Calculated properties

bare Ru(0001), (cyclopentadienyl)tris(dimethylamido)hafnium adsorbed on a full inhibitor layer of (dimethylamino)trimethylsilane (bound by SiMe3(NMe2) → SiC5H14N* + ½ H2; 1.9 per nm²), less one molecule per cell,, 1.57 nm² cell, gas at 10 Pa
functional: transition-state theory on optB88-vdW//r2SCAN+rVV10
remark: not checked against measurements; with estimated vibrations
log10 of the fractional coverage of physisorbed or chemisorbed intact molecules in equilibrium with the gas at 250 °C, not counting reactions: -0.9

180°-twisted PtSe2 bilayer with AbC AcB stacking, under a vertical pressure of 4 GPa, sites lettered from the bottom, anions in capitals
functional: rev-vdW-DF2 with spin-orbit coupling
remark: not checked against measurements
computed energy band gap: 0.26 eV